{"formula": "single gas-phase pair of neutral Xe and Ba atoms", "case": "most stable electronic state found within the spin-unrestricted approach", "xc": "scalar-relativistic r2SCAN", "N↑ − N↓ at 0.35 Å separation": 2, "N↑ − N↓ at 0.4 Å separation": 0.00, "N↑ − N↓ at 0.45 Å separation": 0.00, "N↑ − N↓ at 0.5 Å separation": 2, "N↑ − N↓ at 0.6 Å separation": 2, "N↑ − N↓ at 0.7 Å separation": 2}
{"formula": "single gas-phase pair of neutral I and W atoms", "case": "most stable electronic state found within the spin-unrestricted approach", "xc": "scalar-relativistic PBE0", "remark": "unlike r2SCAN's", "N↑ − N↓ at 0.5 Å separation": 3, "N↑ − N↓ at 1.8 Å separation": 3}
{"formula": "homonuclear pair of neutral gold atoms in isolation", "case": "most stable electronic state found within the spin-unrestricted approach", "xc": "scalar-relativistic r2SCAN", "N↑ − N↓ at 1.1 Å separation": 4, "N↑ − N↓ at 1.2 Å separation": 4, "N↑ − N↓ at 1.4 Å separation": 0.00, "N↑ − N↓ at 1.5 Å separation": 0.00, "N↑ − N↓ at 1.6 Å separation": 0.00, "N↑ − N↓ at 1.8 Å separation": 0.00}
{"formula": "single gas-phase pair of neutral Sb and Te atoms", "case": "most stable electronic state found within the spin-unrestricted approach", "xc": "scalar-relativistic Hartree-Fock", "remark": "unlike r2SCAN's", "N↑ − N↓ at 0.8 Å separation": 5}
{"formula": "an isolated pair of neutral Si and Au atoms", "case": "lowest electronic state found, spin-unrestricted", "xc": "scalar-relativistic r2SCAN", "N↑ − N↓ at 2 Å separation": 1}
{"formula": "an isolated pair of neutral Cr and Ir atoms", "case": "lowest electronic state found, spin-unrestricted", "xc": "scalar-relativistic r2SCAN", "N↑ − N↓ at 0.3 Å separation": 3, "N↑ − N↓ at 0.35 Å separation": 3, "N↑ − N↓ at 0.4 Å separation": 1, "N↑ − N↓ at 0.45 Å separation": 1, "N↑ − N↓ at 0.5 Å separation": 3, "N↑ − N↓ at 0.6 Å separation": 5}
{"formula": "single gas-phase pair of neutral Si and Sc atoms", "case": "most stable electronic state found within the spin-unrestricted approach", "xc": "scalar-relativistic r2SCAN", "N↑ − N↓ at 1 Å separation": 1, "N↑ − N↓ at 1.1 Å separation": 1, "N↑ − N↓ at 1.2 Å separation": 1, "N↑ − N↓ at 1.3 Å separation": 1, "N↑ − N↓ at 1.4 Å separation": 1, "N↑ − N↓ at 1.5 Å separation": 1}
{"formula": "single gas-phase pair of neutral S and Cr atoms", "case": "most stable electronic state found within the spin-unrestricted approach", "xc": "scalar-relativistic CCSD(T)", "remark": "unlike r2SCAN's", "N↑ − N↓ at 0.4 Å separation": 0.00, "N↑ − N↓ at 0.8 Å separation": 2, "N↑ − N↓ at 0.9 Å separation": 0.00, "N↑ − N↓ at 1 Å separation": 4, "N↑ − N↓ at 1.2 Å separation": 2, "N↑ − N↓ at 1.4 Å separation": 2}
{"formula": "single gas-phase pair of neutral Ga and Au atoms", "case": "most stable electronic state found within the spin-unrestricted approach", "xc": "scalar-relativistic r2SCAN", "N↑ − N↓ at 1.4 Å separation": 0.00, "N↑ − N↓ at 1.5 Å separation": 0.00, "N↑ − N↓ at 1.6 Å separation": 0.00, "N↑ − N↓ at 1.8 Å separation": 0.00, "N↑ − N↓ at 2 Å separation": 0.00, "N↑ − N↓ at 2.2 Å separation": 0.00}
{"formula": "single gas-phase pair of neutral B and Hf atoms", "case": "most stable electronic state found within the spin-unrestricted approach", "xc": "scalar-relativistic r2SCAN", "N↑ − N↓ at 0.15 Å separation": 3, "N↑ − N↓ at 0.2 Å separation": 3, "N↑ − N↓ at 0.25 Å separation": 3, "N↑ − N↓ at 0.3 Å separation": 1, "N↑ − N↓ at 0.35 Å separation": 1, "N↑ − N↓ at 0.4 Å separation": 1}
{"formula": "single gas-phase pair of neutral Mg and Re atoms", "case": "most stable electronic state found within the spin-unrestricted approach", "xc": "scalar-relativistic CCSD(T)", "remark": "unlike r2SCAN's", "N↑ − N↓ at 1 Å separation": 3, "N↑ − N↓ at 2 Å separation": 5}
{"formula": "single gas-phase pair of neutral Al and Zn atoms", "case": "most stable electronic state found within the spin-unrestricted approach", "xc": "scalar-relativistic r2SCAN", "N↑ − N↓ at 0.5 Å separation": 1, "N↑ − N↓ at 0.6 Å separation": 1, "N↑ − N↓ at 0.8 Å separation": 3, "N↑ − N↓ at 0.9 Å separation": 3, "N↑ − N↓ at 1 Å separation": 3, "N↑ − N↓ at 1.1 Å separation": 3}
{"formula": "an isolated pair of neutral Li and Ca atoms", "case": "lowest electronic state found, spin-unrestricted", "xc": "scalar-relativistic Hartree-Fock", "remark": "unlike r2SCAN's", "N↑ − N↓ at 1.6 Å separation": 1}
{"formula": "an isolated pair of neutral Be and Ga atoms", "case": "lowest electronic state found, spin-unrestricted", "xc": "scalar-relativistic CCSD(T)", "remark": "unlike r2SCAN's", "N↑ − N↓ at 1.8 Å separation": 1}
{"formula": "single gas-phase pair of neutral V and Br atoms", "case": "most stable electronic state found within the spin-unrestricted approach", "xc": "scalar-relativistic r2SCAN", "remark": "spin-contaminated, so the true ground state's may differ", "N↑ − N↓ at 1.3 Å separation": 0.00, "N↑ − N↓ at 1.4 Å separation": 0.00, "N↑ − N↓ at 1.5 Å separation": 0.00}
{"formula": "single gas-phase pair of neutral Cd and Re atoms", "case": "most stable electronic state found within the spin-unrestricted approach", "xc": "scalar-relativistic r2SCAN", "N↑ − N↓ at 0.45 Å separation": 1, "N↑ − N↓ at 0.5 Å separation": 1, "N↑ − N↓ at 0.7 Å separation": 3, "N↑ − N↓ at 0.8 Å separation": 3, "N↑ − N↓ at 0.9 Å separation": 3, "N↑ − N↓ at 1 Å separation": 3}